Calculated properties

Calculations on CdI2-type silicon disulfide with rev-vdW-DF2 yield a reciprocal of the direction-averaged inverse hole effective mass of 0.508 m_e.
Calculations on C6H4N2O4 (P21/c) with rVV10 (remark: doubtful) yield a reciprocal of the direction-averaged inverse hole effective mass of 4.003 m_e.